Computed values

Si dangling bond (backed by three Si) with added S near the interface of SiO2 on Si0.75Ge0.25(001) strained to Si, z = 0.8 Å into Si₀.₇₅Ge₀.₂₅, with z = 0 at interface 2; TASK (remark: one site in one model; one charge is only metastable; a lower structure may be missing; the passivant also bonds to other atoms; the defect moves or rebonds away from this site; a nearby site is lower; the same calculation in HSE06 missed its lab check); (+1/0) charge transition level above the VBM of Si₀.₇₅Ge₀.₂₅ -0.14 eV